Calculated properties

r²SCAN gives Be2AlNbO6 (space group R-3, no. 148) (temperature: 600) a lattice thermal conductivity κ_L in the c direction at 600 K from the phonon BTE with the r2SCAN functional of 6.19 W/(m·K). r²SCAN predicts that Ca2Pb (space group Pnma, no. 62) (temperature: 600) has a lattice thermal conductivity κ_L in the c direction at 600 K from the phonon BTE with the r2SCAN functional of 0.63 W/(m·K).